Simulation summary

r2SCAN gives a (101) slab of Lu₂SnS₄ (Pnma) a r2SCAN E_ad(H₂O) of -1.63 eV.
HSE06 predicts that AgInTe2 (P-4m2) has a calculated electronic band gap of 0.69 eV. Experiment gives AgInTe2 (chalcopyrite, I-42d) a band gap of 0.96 eV.
r2SCAN predicts that the (110) surface of La2Tm3Ru2 (C2/c) has a work function Φ of 2.59 eV.
HSE06+D3 predicts that Al₂P₂SeS₇ (P4̄) has a calculated lowest direct bandgap of 2.93 eV and a mass per unit volume of 2.69 g/cc.
r2SCAN+U predicts that the (21-1) surface of PrVO3 (Pnma) has an adsorption energy E_ads of H₂O on a surface metal or metalloid cation of -1.60 eV, an adsorption energy E_ads of CO on a surface metal or metalloid cation of -0.91 eV and an E_ads(CO) − E_ads(H₂O) on a metal or metalloid ion of 0.70 eV.
r2SCAN gives a (111) slab of LaCo₃Ga₄ (P4/mmm) a work function Φ of 3.81 eV.
r2SCAN gives Cu7Se4 (P-43m) a mass per unit volume of 6.81 g/cc, a ΔE vs. competing phases of 69 meV per atom, a cohesive energy per atom of 3.50 eV atom⁻¹ and an electronic DOS g(E_F) of 0.34 per eV per atom.
r2SCAN gives Sc₆Ni₁₃Pt₃Si₇ (R3m) a mean atomic volume of 13.1 Å³/atom.
r2SCAN gives Ga₂Ti₅O₃ (P3m1) a mass per unit volume of 5.40 g/cc, a cohesive energy per atom of 5.41 eV atom⁻¹ and an electronic DOS g(E_F) of 0.289 per eV per atom.
HSE06 predicts that Li₂Ba₂AsP (Pmmn) has a mean atomic volume of 26.3 Å³/atom.
r2SCAN predicts that the (10-11) surface of Cu3As (P63cm) (remark: perhaps lowered by a distortion) has a specific surface energy of 0.70 J/m2.
r2SCAN gives Sr₇Ir₄O₁₅ (R32) a shear modulus μ of 34 GPa and a modulus of elasticity in tension of 92 GPa.